First-principles data

Within r2SCAN+rVV10, MgSc2Co (P4/mmm, No. 123) (remark: doubtful: the average over energy may be far from the value at the Fermi level itself, and can even change the other way) is found to have a density of states N(E) averaged over approximately E_F ± 0.4 eV of 0.449 states/eV per atom and a near-E_F spin polarization of 35.13 %.

Within r2SCAN, Fe substituting for W (next to 4 V and 4 W) in NbVW2 (F-43m) (25% Fe) is found to have a density of states N(E) averaged over approximately E_F ± 0.4 eV of 0.618 states/eV per atom.

Within PBEsol, Ca4Bi2AsPO12 (Cm, No. 8) is found to have a modulus of rigidity (Hill average) of 31.73 GPa, a VRH Young's modulus of 82.76 GPa, a maximum zone-centre phonon frequency ω_max of the modelled cell of 996.5 cm^-1, a mixing enthalpy with respect to Cmc21 Ca2BiAsO6 and Cmc21 Ca2BiPO6 of 1.073 meV per atom, an isotropic Poisson ratio (VRH) of 0.304 and a longitudinal sound speed in the polycrystalline material of 4.702 km/s.

The (110) surface of La2AlSi (P21/m) (10.0 Å film) was studied in r2SCAN, where its work function equals 2.68 eV.

The V_{Te}^0 defect (next to 4 Hg) in ordered Cd0.25Hg0.75Te (P-4m2, No. 115) (pure-element reservoirs, 32-atom supercell) was studied in PBEsol, where its formation enthalpy equals 1.84 eV.

The (10-10) surface of AuCoO2 (R-3m) (8.3 Å film) was studied in r2SCAN, where its net spin moment equals 0.30 μB per atom.

Within r2SCAN, the Mg_{In} defect in PdAu2In (I-4m2, No. 119) (sublattice concentration 1/8) is found to have an a-axis lattice constant of 4.131 Å, a unit-cell parameter c of 8.131 Å, an average of the 12 shortest interatomic distances from the doping site of 2.881 Å and a relative variation of the volume per atom of -0.684 %.

Li substituting for Al (site 2 of 3) in MoAl5 (P6322) (10% Li) was studied in LDA, where its density of states N(E) averaged over approximately E_F ± 0.4 eV equals 0.509 states/eV per atom.